{"formula": "C₂H₁₂F₆N₆Ti", "sg": "C2/m, No. 12", "case": "external pressure of 4 GPa", "xc": "r²SCAN+D3(BJ)", "volume [Å3/atom]": 8.2}
{"formula": "CaLaGaGe", "sg": "Amm2, No. 38", "case": "fixed CaLaGaSi cell", "xc": "DFT-PBEsol", "B0 [GPa]": 61}